{"compound": "film of Os(0001) on TaB(101)", "method": "r2SCAN+rVV10", "separation work [J/m^2]": 5.17, "min(W_sep, 2γ_metal) [J/m^2]": 5.17, "contact angle (CA) [deg]": 65, "vertical distance across the interface [Å]": 1.70}
{"compound": "cubic CsH(100)/tetragonal AcOBr(001) junction", "method": "r2SCAN+rVV10", "ideal work of separation (W_sep) [J/m^2]": 0.18, "minimum interfacial distance [Å]": 3.89, "interfacial dipole [eV]": -0.45}
{"compound": "P-3m1 PtSe2(0001) on Pnma SrIn2O4(100)", "method": "r2SCAN+rVV10", "remark": "this method failed a lab check: work of separation", "ideal work of separation (W_sep) [J/m^2]": 0.61}
{"compound": "SiC(110) (F-43m)/cubic Si(110) junction", "method": "r2SCAN+rVV10", "ideal work of separation (W_sep) [J/m^2]": 3.34, "minimum interfacial distance [Å]": 1.88, "interfacial dipole [eV]": -0.10}
{"compound": "orthorhombic Si2CN4(100)/rhombohedral MgCO3(10-14) junction", "method": "r2SCAN+rVV10", "ideal work of separation (W_sep) [J/m^2]": 0.83, "minimum interfacial distance [Å]": 1.76, "interfacial dipole [eV]": 1.49}
{"compound": "Pnma Ca2SiO4(010) on Pca21 HfO2(210)", "method": "r2SCAN+rVV10", "ideal work of separation (W_sep) [J/m^2]": 2.46, "minimum interfacial distance [Å]": 2.02, "interfacial dipole [eV]": -1.18}
{"compound": "rhombohedral SrSn2As2(0001)/cubic Laves phase MgCu2(111) junction", "method": "r2SCAN+rVV10", "ideal work of separation (W_sep) [J/m^2]": 1.27, "minimum interfacial distance [Å]": 2.65, "work function of SrSn2As2 minus that of MgCu2 [eV]": -0.72}
{"compound": "orthorhombic CuTe(001)/rutile-type IrO2(110) junction", "method": "r2SCAN+rVV10", "ideal work of separation (W_sep) [J/m^2]": 0.56, "minimum interfacial distance [Å]": 2.38, "work function of CuTe minus that of IrO2 [eV]": -1.39}
{"compound": "Pnma MoO3(100) on P63mc CdSe(11-20)", "method": "r2SCAN+rVV10", "ideal work of separation (W_sep) [J/m^2]": 0.22, "minimum interfacial distance [Å]": 2.82, "interfacial dipole [eV]": 0.90}
{"compound": "F-43m ZnS(110) on F-43m NbRuSb(110)", "method": "r2SCAN+rVV10", "ideal work of separation (W_sep) [J/m^2]": 1.29, "minimum interfacial distance [Å]": 2.42, "interfacial dipole [eV]": 0.38}
{"compound": "P-4m2 Ga2AsP(112) [zincblende (110)] on F-43m SiGe(110), fit 2", "method": "r2SCAN+rVV10", "ideal work of adhesion [J/m^2]": 2.47, "minimum distance across the interface [Å]": 2.29, "interfacial dipole [eV]": -0.26}
{"compound": "cubic pyrochlore Ca2Nb2O7(110)/monoclinic HfSe3(001) junction", "method": "r2SCAN+rVV10", "ideal work of separation (W_sep) [J/m^2]": 0.28, "minimum interfacial distance [Å]": 2.95, "interfacial dipole [eV]": 0.37}